[r2SCAN+U+rVV10] Cl₄InKMn [No. 11]: formation energy = -1.56 eV per atom
[r2SCAN+rVV10] MnTiS4 [C2/m]: formation energy = -1.13 eV per atom